compound; case; functional; remark; result
amorphous SiOCN with 11% H (modelled as Si40O40N18C10H14); one CH4 molecule, at one cell's lowest site, centred 2.6 Å from the nearest atom of the undisturbed glass, closest contact H to H 2.35 Å, at rest; r2SCAN+rVV10; the glass is a bond-switching model; "molecular Bader charge 0.00 e; bond length (maximum over the molecule's bonds) 1.093 Å; Δr_max of the host atoms 0.06 Å; strain energy E_strain of the host glass 0.00 eV"
the gas-phase dissociative electron attachment e⁻ + MoOCl(OtBu) → MoCl(OtBu) + O⁻; -; ωB97M-V//ωB97X-D3(BJ); not checked against measurements; thermochemical threshold at 0 K 5.16 eV
NH2 on hydroxylated β-Ga2O3(010) (5.8 terminal and 5.8 bridging OH per nm²); coverage 0.73 per nm², intact; r2SCAN+rVV10; -; "E_def(surface) 0.30 eV; energy cost of distorting the adsorbate from its free geometry to its adsorbed geometry 0.05 eV; interaction energy between the distorted adsorbate and distorted surface -1.28 eV; non-local dispersion part of the adsorption energy -0.16 eV; change in zero-point energy upon adsorption 0.12 eV; top harmonic vibrational wavenumber of the adsorbate 3539 1/cm"
bare Mo(110); "reaction GaMe3 → C3H8Ga* + H* (by C-H scission; GaMe3 = trimethylgallium) at a full inhibitor layer of butanethiol (bound by BuSH → C4H9S* + ½ H2; 5.9 per nm²), less one molecule per cell,, 1.54 nm² cell, gas at 10 Pa"; transition-state theory on optB88-vdW//r2SCAN+rVV10; "not checked against measurements; from a constrained structure, not a true saddle; other bonds change too; the top may be a constrained point on the way into the layer; with estimated vibrations"; log10 of the reverse rate constant in s⁻¹ at 250 °C 0.3